DFT results

With vdW-DF-cx, we obtain for a (110) slab of cubic LiMoOsAl (F-43m, No. 216) (thickness t = 4.3 Å) a calculated electronic band gap of 0.00 eV.